Simulation summary

We ran PBEsol on Zr2AlN [R3m] and found that its volume is 16.1 Å^3/atom.

We ran PBEsol on MgZnSn2As4 [I-4] (-1% biaxial strain in the (100) plane) and found that its volume is 26.0 Å^3/atom.

We ran PBEsol on Ag1 Cs1 Mg1 S2 [Cmme] ((010)-plane biaxial strain: +1.5%) and found that its volume is 27.0 Å^3/atom.

We ran PBEsol on Cd1 Cu2 S2 Si1 Te2 [C2] and found that its volume is 22.6 Å^3/atom.